First-principles data

Calculations on the loss of one O atom from adsorbed HCOOH to the Ru(10-15) surface, leaving CHOH* and O* with harmonic transition-state theory on rev-vdW-DF2 (remark: this method missed its lab check on barriers) yield a log10 of the forward rate constant in s⁻¹ at 200 °C of 5.0, a log10 of the forward rate constant in s⁻¹ at 300 °C of 6.3, a log10 of the forward rate constant in s⁻¹ at 400 °C of 7.3, a log10 of the reverse reaction rate per site in s⁻¹ at unit coverages and 300 °C of 0.4 and a common logarithm of the reaction probability per molecule striking the surface from the gas at 300 °C of -0.2.